Computed values

compound & space group & theory & formation energy per atom [eV atom⁻¹] \\
\hline
tetragonal MoCo$_{2}$Ti intermetallic & I4/mmm, No. 139 & MACE-MPA-0 (machine-learned potential) & -0.13 \\